Crystal & System & Functional & Remark & Nuclear quadrupole coupling constant C_Q of ⁶⁷Zn [MHz] \\
\hline
amorphous InGaZnO4 of low density (4.75 g/cm³) & Zn atom (bonded to 5 O at 1.94 to 2.18 Å), defect-free, quenched sample 3 & r2SCAN with semicore states & such values missed their lab check; a learned potential made the glass; the sign means little, as η is near 1 & 8.8 \\